According to r2SCAN meta-GGA, B4 Sc1 (space group P4/mbm, No. 127) has a density ρ of 3.12 g/cc, an energy relative to the most stable decomposition products of 24 meV atom⁻¹, an E_coh of 6.29 eV per atom and an electronic density of states at the Fermi level N(EF) of 0.11 per eV per atom.
According to Boltzmann equation in the hybrid HSE06, with Ag's mass set to 63.5, Ag1 Ga1 Se4 Zn2 (space group I-42m, No. 121) (temperature: 300, grain: 20, mass of: Ag, mass: 63.5) has a wave-like tunneling fraction of κL at room temperature from the HSE06 Boltzmann transport equation with one element's atomic mass altered of 3.00 %, a proportion of heat-carrying phonon scattering due to 4-phonon interactions at room temperature (Peierls-Boltzmann equation, HSE06 hybrid functional, one element assigned a different mass) of 19.0 %, a Λ50% of κL accumulation (300 K, BTE, HSE06, one element's mass changed) of 92.1 nm, a HSE06 phonon BTE thermal conductivity in the a direction at room temperature with a modified mass for one atomic species of 4.80 W m-1 K-1, a κph,b (300 K, HSE06 BTE, modified mass for one atomic species) of 4.80 W m-1 K-1 and a κ_lat,c (300 K, BTE, HSE06, mass substitution on one element) of 4.70 W m-1 K-1.
At the r2SCAN+DMFT at 600 K with no U on the anions, paramagnetic, at long wavelengths level, SrV4O9 (space group P4/n) shows a DMFT refractive index n in the long-wavelength limit of 2.12.
According to r2SCAN with independent particles and HSE06's gap, at 589 nm, orthorhombic lanthanum scandate (space group Pnma, No. 62) (gap: HSE06, wavelength: 589, thickness: 500) has an index of refraction at λ = 589 nm (if hν is below the direct bandgap) of 2.077 and a double refraction at 589 nm (if that is longer than the direct-gap wavelength) of 0.037.
At the r2SCAN, with independent particles level, In3 Sc5 (space group P6_3/mcm, No. 193) shows an extinction coefficient κ of the film at a wavelength of 365 nm of 1.79 and a film refractive index at 365 nm of 2.02.
According to r2SCAN meta-GGA, Sr2FeMoO6 (space group Fm-3m) has a theoretical band gap Eg of 0.00 eV. Experiment gives Sr2FeMoO6 (double perovskite, P4/mmm) a band gap of 0 eV (metallic, no gap).
At the r2SCAN meta-GGA level, K3GaS3 (space group P21/c) shows an εs of 7.4.
According to r2SCAN meta-GGA, the Ba1 Cd4 Ge2(131) surface (space group Cmmm, No. 65) has an electron work function of 3.79 eV.
According to r2SCAN meta-GGA, the Ge2 Ru1 Y3(102) surface (space group Pnma, No. 62) has an E_surf of 1.19 J/m².
At the r2SCAN meta-GGA level, K1 S6 Ta3 (space group P-62m, No. 189) shows a minimum plasma frequency over all directions of 0.10 eV, a largest principal plasma frequency of 3.05 eV, an ωp,a of 3.05 eV, a b-axis plasma energy ħω_p of 3.05 eV, a plasma energy along the c direction of 0.10 eV and a root-mean-square band velocity at EF of 3.65 10⁵ m/s.
At the PBEsol, from the optical spectrum level, Ga1 N4 Nb3 (space group Pm-3m, No. 221) (wavelength: 800, thickness: 10) shows a conduction-electron plasma energy of 8.19 eV.
According to r2SCAN+U, SnVO4 (space group P-421m) has a bulk modulus of 233 GPa.
At the G0W0 with the Bethe-Salpeter equation (from r2SCAN) level, Ba4 O10 Zr3 (space group I4/mmm, No. 139) shows a lowest direct excitonic transition energy from G₀W₀ and the Bethe–Salpeter equation of 5.09 eV and a theoretical electron–hole binding energy counted in the optical gap E_opt of 0.36 eV.
At the DFT (PBEsol) level, Cr1 O6 Sc3 (space group R-3, No. 148) (temperature: 300, grain: 20) shows a 4ph share of the total scattering rate of heat-carrying phonons in a PBEsol phonon BTE calculation at room temperature of 2.5 % and a phonon mean free path at 50% cumulative lattice thermal conductivity at room temperature (BTE, PBEsol) of 59.3 nm.
According to HSE06 hybrid DFT, B1 O4 Sc1 Sr1 (space group Pnma, No. 62) has a theoretical band gap Eg of 5.94 eV.
According to G0W0 from r2SCAN (with r2SCAN's spin-orbit coupling added), Ga4 Sb2 Sn1 Te1 (space group I-42m, No. 121) has a theoretical spin-orbit-corrected G0W0 minimum direct gap of 0.42 eV and a theoretical Eg,dir − Eg (G0W0+SOC) of 0.00 eV.
At the r2SCAN meta-GGA level, In2V2O7 (space group Fd-3m) shows an average volume per atom of 10.8 Å³/atom.
At the r2SCAN with spin-orbit coupling, by independent particles and with the shift to HSE06's gap level, Be1 Cu2 Si1 Te4 (space group I-42m, No. 121) (gap: HSE06, wavelength: 589, thickness: 500) shows a spread of the absorption onset energy E_onset between polarisations (with SOC) of 0.13 eV, an absorption coefficient α at λ = 589 nm (SOC included) of 10.49 per μm, a maximum theoretical photovoltaic efficiency of a 500 nm thick absorber layer including spin-orbit coupling of 16.7 % and an ε∞ (IPA+SOC) of 9.87.
At the r2SCAN+rVV10 level, Li3 Se4 V1 (space group P-43m, No. 215) shows an average volume per atom of 28.2 Å³/atom.
According to r2SCAN+D4, As2 Ge2 Te5 (space group P-3m1, No. 164) has a density ρ of 6.28 g/cc and an energy relative to the most stable decomposition products of 39 meV atom⁻¹. In experiments on As2 Ge2 Te5 (P-3m1), the density is 6.3 g/cm³ (trigonal, X-ray density).
According to r2SCAN meta-GGA, Fe2 Ga3 Mn4 (space group C2/m, No. 12) has a G of 54 GPa and an elastic modulus (E) of 139 GPa.
According to HSE06 hybrid DFT, post-perovskite CaPtO3 has a theoretical smallest direct band-gap energy Eg,dir of 3.22 eV.
According to r2SCAN+rVV10, Au3 In3 Pd2 (space group P-62m, No. 189) has a formation energy of -0.37 eV per atom.
At the r2SCAN meta-GGA level, Ba3 Mg1 O9 Re2 (space group P-3m1, No. 164) shows a formation energy of -2.59 eV per atom.